Computed values

a freestanding ZrO₂ membrane with (110) faces and 8 cation layers, derived from the monoclinic P21/c polymorph (2 N substituted for 3 O, 1× per 39 Å² surface cell on each side) was studied in HSE06 on r²SCAN+rVV10 geometries (remark: not checked against measurements; the k-mesh can miss a band edge), where its electron affinity E_vac − E_C (bulk E_C, avg. of both faces) equals 1.27 eV. Within B3LYP-D4/C-PCM, the second transition state in the aqueous cleavage of the Al-O bond of Al(OH)2(H2O)-OSi(OH)3 (a cluster model of a silicate of Al) by HF with H3O⁺ (3 further explicit waters, etchant at 1 mol/L, its parts already together, a path on which the metal first binds the new group; at this point: 2 H transfers) is found to have a d(Al–O) for the bond to the leaving group of 1.917 Å and an absolute value of the imaginary frequency of 739 cm-1. wurtzite AlN with Mg on 25% of the cation sites and Sn on 25% of the cation sites (stress-free, one quasi-random Al24Mg12Sn12N48 cell, single domain) was studied in DFT-LDA (remark: not checked against measurements), where its elastic stiffness C11 equals 289 GPa, its elastic stiffness C12 equals 119 GPa, its elastic stiffness C13 equals 99 GPa, its elastic stiffness C33 equals 273 GPa and its elastic stiffness C44 equals 81 GPa. An H atom (neighbours Ga at 1.57 Å (which has 4 O); nearest O at 2.29 and 2.64 Å) at an O vacancy holding one H (charge 0; as H on metal; the missing O was bonded to 1 In and 2 Ga; nearest metals In at 1.7 Å, Ga at 1.8 Å, In at 2.7 Å, Ga at 2.8 Å and Ga at 3.3 Å) in a-InGaZnO (In:Ga:Zn = 1:2:1) was studied in r2SCAN meta-GGA (remark: not checked against measurements; a learned potential made the glass; it may ionize in a larger cell; this form is never the stable one in HSE06), where its isotropic ¹H HFCC equals 18.3 MHz, its ¹H A-tensor principal value (smallest by absolute value) equals 17.3 MHz, its ¹H A-tensor principal value (middle by absolute value) equals 17.5 MHz and its A_max(¹H) (hyperfine principal value of largest magnitude) equals 20.0 MHz. the reaction SiH4* → SiH3* + H* on Si-terminated C54-TiSi2(111) precovered with 7.3 Cl per nm² (1.36 nm² cell) was studied in harmonic transition-state theory on optB88-vdW//rev-vdW-DF2 (remark: the same calculation in rev-vdW-DF2 missed its lab check on clean surfaces' barriers; the surface itself rearranges; the layer rearranges into a lower form than its reference; the layer has a lower arrangement that the search missed; counts from the reactant's rearranged layer; the top may be too high, as its layer is in a higher form than the reactant's; may include a further rebuilding of the surface), where its decadic logarithm of the forward rate coefficient in s⁻¹ at 200 °C equals 3.7, its decadic logarithm of the forward rate coefficient in s⁻¹ at 300 °C equals 4.9 and its decadic logarithm of the forward rate coefficient in s⁻¹ at 400 °C equals 5.8. The reaction [C6H6N]* + Hf(MeCp)2Me(OMe) → Me* + [C6H6N]Hf(MeCp)2(OMe) (Hf(MeCp)2Me(OMe) = methoxo(methyl)bis(methylcyclopentadienyl)hafnium) at a full inhibitor layer of aniline (bound by aniline → C6H6N* + ½ H2; 5.4 per nm²) on clean Cu(111) (simulation cell cross-section 1.48 nm²) was studied in r²SCAN+rVV10 (remark: not checked against measurements; a surface atom is drawn up, over an unknown barrier; an inhibitor lifts off the surface, over an unknown barrier; from a constrained structure, not a true saddle; its electronic state is in doubt), where its apparent barrier (transition state vs. separated reactants) equals 2.47 eV and its activation barrier from the adsorbed state equals 3.07 eV. the first transition state in the aqueous cleavage of the Si-O bond of Si(OH)3-OB(OH)3⁻ (a cluster model of borosilicate glass) by water (3 further explicit waters, in pure water, associative path; at this point: Si-O forms and H transfer) was studied in ωB97M-V/SMD//B3LYP-D4, where its Wiberg bond index (WBI) for the Si-O bond to the departing group equals 0.71, its IAO atomic charge at the Si centre equals 1.86 e, its leaving O atom charge (IAO) equals -0.92 e and its Wiberg index for the partially formed Si-O bond equals 0.43. Within LAK on r²SCAN geometries, an O atom (bonded to 2 In and 2 Zn; 3.17 Å from the defect) at an O vacancy holding one H (charge -1; as H on metal; the missing O was bonded to 2 Ga and 1 Zn; nearest metals Ga at 1.4 Å, Ga at 1.4 Å, Zn at 1.9 Å, Ga at 3.8 Å and In at 3.8 Å) in amorphous InGaZnO4 of low density (5.24 g/cm³) (remark: such values missed their lab check; a learned potential made the glass; metals trap two of the electrons, and in HSE06 such forms are almost never as stable as charge +1) is found to have a ¹⁷O quadrupole coupling constant (C_Q) of 2.24 MHz. Within HSE06 (relaxed in HSE06) + transition-state theory with r²SCAN prefactors, vacant O site in amorphous Ga–Zn oxide (Ga:Zn = 1:2) (realization no. 1 of the 156-atom cell) (remark: a learned potential made the glass; not checked against measurements) is found to have an activation energy for defect diffusion (charge +2, 100–400 °C) of 1.45 eV and a common logarithm of the pre-exponential diffusion constant D₀ in cm² s⁻¹, charge state +2, 100 to 400 °C of -1.4. Within ωB97M-V//r²SCAN+rVV10, the reaction O-WF5* + NH3 → O-WF4(NH2)* + HF (co-reactant's ligand exchange; following O-H* + WF6 → O-WF5* + HF; the grafted W is bonded to one O of the surface) on SiO₂(101) surface (α-cristobalite) bearing 4.9 OH/nm² as single silanols (periodic surface cell, 1.63 nm²) (remark: r2SCAN+rVV10 missed its lab check on barriers; a higher saddle may lie on the way; a lower path may exist) is found to have an activation energy from the adsorbed state of 1.23 eV, an apparent activation energy (TS relative to the separated reactants) of 0.42 eV and a backward barrier from an intermediate of 0.51 eV. Within rev-vdW-DF2, BCl* + H* → HCl* + B* on Mo(110) (remark: not checked against measurements) is found to have an energy of reaction with all species adsorbed separately of 1.78 eV. Within HSE06 hybrid DFT, the point defect N_{Si} in beta-silicon nitride (spin state with total moment 0 μB for defect charge -1 and 1 μB for defect charge -2) (remark: such values missed their lab check) is found to have a spectral width of the emission at T = 0 K (e⁻ capture, initial q = -1) of 0.65 eV and a PL band width W(0 K) for hole capture by the -2 state of 0.70 eV. Within rev-vdW-DF2, the reaction CCHCHC* → 2 CHC* on Ru(10-11) is found to have a length of the breaking C-C bond at the TS of 2.02 Å, a ν‡ (magnitude of the imaginary frequency, fixed slab) of 596 cm-1, a q_Bader(ads) at the TS of -1.23 e and a ZPE correction to the forward barrier of -0.13 eV. the CH₃OH* + F* → CH₃O* + HF* step on the (110) surface of W was studied in harmonic transition-state theory on optB88-vdW//rev-vdW-DF2 (remark: the same calculation in rev-vdW-DF2 missed its lab check on barriers; a lower minimum lies just before the saddle), where its log10 of the forward rate coefficient in s⁻¹ per surface site at 200 °C, for unit coverages of the reactants equals 8.7, its log10 of the forward rate coefficient in s⁻¹ per surface site at 300 °C, for unit coverages of the reactants equals 9.4 and its log10 of the forward rate coefficient in s⁻¹ per surface site at 400 °C, for unit coverages of the reactants equals 10.0. Within LAK on r²SCAN geometries, an In atom (neighbours O at 2.10, 2.10, 2.15, 2.24, 2.25 and 2.32 Å; nearest metal Ga at 2.92 Å; 4.6 Å from the defect) at interstitial H (charge 0; as H on metal; nearest metals Ga at 2.2 Å, In at 2.8 Å, Ga at 2.8 Å, Ga at 3.0 Å and Ga at 3.1 Å) in amorphous In-Ga oxide (In:Ga = 1:5) (remark: a learned potential made the glass; the structure isn't a minimum in HSE06; this form is never the stable one in HSE06) is found to have a local s spin magnetization inside the PAW sphere of 0.001 electrons, a p-projected spin density integrated over the atomic PAW sphere of 0.002 electrons and a d contribution to the atomic spin moment inside the PAW sphere of 0.001 electrons. the N_O defect in a-In-Ga-Zn-O with a cation ratio of In:Ga:Zn = 1:3:2 (O site, originally CN = 3 with r(O–Ga) = 1.84, 1.85 Å and r(O–Zn) = 1.99 Å, E_C − E_F = 0, w.r.t. ½N₂ and ½O₂) was studied in r2SCAN meta-GGA (remark: a learned potential made the glass; not checked against measurements, and a related check on crystals missed; one site in one model), where its energy required to form the defect in charge state +1 equals 5.52 eV and its energy required to form the defect in charge state -1 equals 3.77 eV. An O vacancy holding one H (charge 0; as H on metal; the missing O was bonded to 1 In and 3 Zn; nearest metals Zn at 1.7 Å, In at 1.9 Å, Zn at 2.1 Å, Zn at 2.6 Å and Zn at 3.5 Å) in amorphous In-Ga-Zn oxide (In:Ga:Zn = 1:1:2) was studied in HSE06 hybrid DFT (remark: not checked against measurements; a learned potential made the glass; it may ionize in a larger cell), where its energy above the average of the two neighbouring charge states (positive values indicate a form that is never stable) equals 0.10 eV. The reaction O-H* + HfCp2Me2 → O-Hf(C5H5)Me2* + CpH (HfCp2Me2 = bis(cyclopentadienyl)dimethylhafnium) at a full inhibitor layer of butanethiol (bound by BuSH + OH* → C4H9S* + H2O; 3.3 per nm²), less one molecule per cell, on amorphous HfO₂ surface bearing 6.7 OH groups per nm² (surface cell area 1.19 nm², p = 10 Pa) was studied in transition-state theory on ωB97M-V//r²SCAN+rVV10 (remark: not checked against measurements; one patch of a glass that a learned potential made; with estimated vibrations), where its log10(k/s⁻¹) from the adsorbed state at 250 °C equals -0.7. The reaction 2 Sb (top layer) → Sb2(g) + a dimer vacancy (desorption of a group V dimer) at the two atoms of one dimer (bare Sb and bare Sb) on clean Si(001)-(2×1) surface, ε_xx = ε_yy = +3.0% (periodic surface cell, 2.51 nm²) was studied in RPBE//r²SCAN+rVV10 (remark: not checked against measurements; no saddle was found), where its forward activation energy equals 4.59 eV. the aqueous conversion of [TaOF3(OH)(H2O)]⁻ (distorted octahedral, singlet) to [TaOF3(OH)]⁻ (square pyramidal, singlet) (balanced with H2O(l)) was studied in PBE0-D3(BJ)/SMD//B3LYP-D4 with no outer waters (remark: not checked against measurements), where its standard Gibbs free energy change at 25 °C equals 7.3 kJ/mol. The reaction O-HfCl3* + H2O → O-HfCl2(OH)* + HCl (co-reactant's ligand exchange; following O-H* + HfCl4 → O-HfCl3* + HCl; the grafted Hf is bonded to one O and two OH of the surface) on hydroxylated hexagonal La2O3(0001), with 10.0 OH per nm² (1.20 nm² cell) was studied in transition-state theory on RPBE//r²SCAN+rVV10 (remark: r2SCAN+rVV10 missed its lab check on barriers; a higher saddle may lie on the way; a lower path may exist; the barrier may be largely the molecule's release from another site), where its log10 of the gas-surface reaction rate in s⁻¹ per free site at a reactant gas pressure of 1 Torr and 200 °C equals -9.2, its log10 of the gas-surface reaction rate in s⁻¹ per free site at a reactant gas pressure of 1 Torr and 300 °C equals -7.4, its log10 of the gas-surface reaction rate in s⁻¹ per free site at a reactant gas pressure of 1 Torr and 400 °C equals -6.1, its log10 of the rate constant in s⁻¹ from the adsorbed state at 100 °C equals -5.6, its log10 of the rate constant in s⁻¹ from the adsorbed state at 200 °C equals -1.8 and its log10 of the rate constant in s⁻¹ from the adsorbed state at 300 °C equals 0.6. The reaction CH3* + H* → CH2* + H2(g) (elimination from an adsorbed fragment; the group's H leaves with the other site's H) at two neighbouring top atoms (Ga-CH3 and Ga-H) on H-precovered GaN(0001), reaction site excepted (H-covered to 0.75 monolayer, 1.05 nm² periodic surface cell) was studied in transition-state theory on ωB97M-V//r²SCAN+rVV10 (remark: not checked against measurements), where its lg(k/s⁻¹) at 700 °C equals -1.5, its lg(k/s⁻¹) at 900 °C equals 0.8 and its lg(k/s⁻¹) at 1100 °C equals 2.4. Within ωB97M-V//ωB97X-D3(BJ), the gas-phase DEA pathway of CoH(CO)₄ with CoH(CO)₃⁻ as the ionic fragment and CO as the neutral fragment (remark: not checked against measurements; the double hybrid and the other functionals disagree) is found to have a thermochemical threshold at 0 K of -0.22 eV. Within r²SCAN-D4//ωB97X-D3(BJ), the gas-phase dissociative ionization e⁻ + WF6(PMe3) → WF6 + PMe3⁺ + 2 e⁻ (remark: not checked against measurements) is found to have a thermochemical threshold at 0 K of 8.18 eV.